First-principles data

Compound, Symmetry, System, Functional, Remark, "Near-Fermi-level density of states (DOS, window half-width ≈ 0.2 eV) [states/eV per atom]"
PdHf2Si2, "C2/m, no. 12", "(100) slab, thickness t = 17.9 Å", HSE06 hybrid DFT, -, 0.302
Ga2In2Mg, "P4/mbm, no. 127", "(100) slab, thickness t = 3.6 Å", BEEF-vdW, -, 0.536
Pd3Pt4Ir, "I4/mmm, no. 139", "(100) slab, thickness t = 9.7 Å", r2SCAN meta-GGA, doubtful, 1.601
CsK2Au2, Cmc21, "(100) surface, 10.3 Å film", EV93, -, 0.524